optB88-vdW//rev-vdW-DF2 run on cleavage of Co(CH2CHCH2)(CO)3* into Co(CH2CHCH)(CO)3* and H* on CoSi(100) with Co/Si termination and 15.4 preadsorbed H per nm², 1.56 nm² cell (remark: the same calculation in rev-vdW-DF2 missed its lab check on clean surfaces' barriers; an adsorbed state may be short-lived) finished: reaction barrier measured from the adsorbed reactant = 0.81 eV
RPBE//rev-vdW-DF2 run on reaction Al(C2H5)3* → Al(C2H5)2* + C2H5* on Al-terminated RuAl(100) precovered with 1.9 chd per nm², 1.61 nm² cell, chd: 1,3-cyclohexadiene (remark: the barrier may be too high, as the path starts above the reactants' lowest state; the reactant is unbound in this method, so this means little) finished: reaction barrier measured from the adsorbed reactant = 0.62 eV
RPBE//rev-vdW-DF2 run on reaction ZrCp2Cl2* → ZrCp2Cl* + Cl* on Al-terminated D023-ZrAl3(110) (remark: the barrier may be too low, as DFT didn't follow the whole path) finished: reaction barrier measured from the adsorbed reactant = 0.84 eV, ETS − E(gas-phase reactant) = 0.83 eV
RPBE//rev-vdW-DF2 run on decomposition of WOF4* to WF4* + O* over silicon-terminated tetragonal WSi2(112) with preadsorbed chlorine (6.4 atoms/nm²), 1.24 nm² cell (remark: the surface itself rearranges; the layer has a lower arrangement that the search missed; the saddle has no imaginary mode on a rigid slab; may include a further rebuilding of the surface; the reactant is unbound in this method, so this means little) finished: reaction barrier measured from the adsorbed reactant = 2.94 eV